First-principles data

We ran r²SCAN+D3(BJ) on triclinic Zn4SiGe3N8 (P1) and found that its average electron effective mass is 0.24 m₀.

When CdZnS2 (Cm) (-0.5% uniaxial strain along [001]) is calculated with HSE06@PBE, the calculated E_gap is 2.56 eV.